Calculated properties

With HSE, we obtain for the (112̄0) surface of CaHfO₃ (R3̄) (8.3 Å thick layer) a ⟨dNN⟩ of 2.062 Å, a slab thickness between the outermost nuclei of 7.356 Å and a shortest interatomic distance of 1.960 Å. With HSE, we obtain for the (001) surface of ZrNi₄P₂ (P4₂/mnm) (8.9 Å thick layer) a work function of 4.48 eV. With PBEsol+D3(BJ), we obtain for the (100) surface of PbO2 (Pnma) (16.3 Å film) a work function of 6.91 eV. Calculations on the (110) surface of Pt₂Ni₈Ga (C2/m) (6.9 Å thick layer) with r²SCAN yield a surface energy per unit area of 2.39 J/m². Calculations on a neutral O vacancy (site 5 of 6) in BaLaZnNbO6 (P1) (40-atom cell) with HSE yield a maximum atomic displacement in the host lattice of 0.658 Å. Calculations on Zr₂TiVN₄ (R3m) with HSE03 yield a calculated band gap of 0.00 eV. Calculations on the (112̄0) surface of TaMo₂CN₂ (P6̄m2) (4.3 Å thick layer) with SevenNet-0 (machine-learned potential) yield a surface energy per unit area of 2.01 J/m². With N12, we obtain for Ti2Au3 (I4/mmm) an average DOS within approximately ±0.4 eV of the Fermi level of 1.157 states/eV per atom and a maximum local spin moment of 0.000 μB. Calculations on Hᵢ× in Hf₃VO₈ (C2/m) (periodic cell with 36 atoms) with PBE0 yield a calculated energy of the lowest unoccupied state relative to the highest occupied state of 2.468 eV, a total spin magnetic moment of the cell of 4 μB and a maximum local spin moment of 1.654 μB. Calculations on a neutral Mg vacancy in Ba5Sr5Mg2 (C2/m) (36-atom cell, from the pure elements) with mBEEF (remark: doubtful: it includes the strain energy of another functional's geometry) yield an E_form of 0.53 eV. With r2SCAN+D3(BJ), we obtain for an atomically thin sheet of HfZrVS₆ (Cm) (1L) a cleavage energy Ecl of 0.36 J/m². Calculations on V_Fe× (14-fold site) in ZrFe₃Ge₂ (P6₃/mmc) (periodic cell with 36 atoms) with PBEsol+DMFT yield a maximum long-time d-shell magnetic moment in the paramagnetic phase of 2.457 μB and a largest unscreened (instantaneous) d-shell local moment of 2.689 μB. With r²SCAN, we obtain for EuZnAl₃ (F222) a total magnetic moment per atom of 1.39 μB per atom. With vdW-DF2, we obtain for Mn_V (6-fold site) in Ta₄V₉ (R3̄m) (1 in every 36 substituted) an average DOS within approximately ±0.4 eV of the Fermi level of 1.252 states/eV per atom. Calculations on VRh₃Ga₂ (P4/mmm) with SevenNet-l3i5 (machine-learned potential) yield an elastic stiffness coefficient c44 of 45.24 GPa, a Poisson's ratio (Voigt–Reuss–Hill average) of 0.398, a longitudinal wave velocity of the polycrystalline aggregate of 5.108 km/s, a polycrystalline transverse sound velocity of 2.104 km/s and an elastic Debye temperature θD of 293.5 K. With MACE-MPA-0 (machine-learned potential), we obtain for V_Zr× (site 2 of 3) in Sc₃Zr₅N₈ (R3̄m) (pure-element reservoirs, 32-atom supercell) an E_form of 3.68 eV.